Task: estimate the r²SCAN result for SiGe (F-43m) at a substitutional In doping level of 7.3×10²⁰ cm⁻³ (Si-site dopant fraction x = 3.12%) (periodically doped ordered alloy, neutral impurities, r2SCAN cell parameters from before doping, excluding SOC) (remark: the same calculation in HSE06 missed its lab check).
Answer: calculated energy gap change of the dopant-free host with an equal number of holes in a homogeneous neutralizing background 0.016 eV, conductivity effective mass of the undoped host with an equal hole concentration in jellium 0.318 mₑ and unscreened plasma energy Ep of the host crystal with the same hole density compensated by jellium instead of dopant ions 1.78 eV